First-principles data

Fe<sub>3</sub>Si (Fm-3m, no. 225), substitutional Mo on the Fe site (next to 8 Fe), 1/24 substitution; PBEsol; density of electronic states g(E) within roughly 0.4 eV on either side of the Fermi level 0.839 states/eV per atom; spin polarization P close to the Fermi level 30.36 %; net spin magnetic moment per cell 30.97 Bohr magnetons; maximum local spin moment 2.538 Bohr magnetons